Calculated properties

With PET-OMAD-S (machine-learned potential), we obtain for molybdenum diphosphide (space group C2/m) (+1.5% (001) biaxial strain) a V/N of 14.6 A^3/atom.
With PBE+D3(BJ), we obtain for InAlSb2 (space group P-4m2) (-1% uniaxial strain along [100]) a computed direct band gap of 0.481 eV.
Calculations on Pb₂BiTaO₆ (space group R3̄) with DFT-r2SCAN yield a ΔHf of -1.93 eV atom⁻¹.
Calculations on GeBiSbS4 (space group R3m) with rVV10 yield a lattice parameter along the a axis of 3.972 Å, a lattice constant c of 38.21 Å, a calculated density of 5.074 g/cm³ and an average nearest-neighbor distance of 2.720 Å.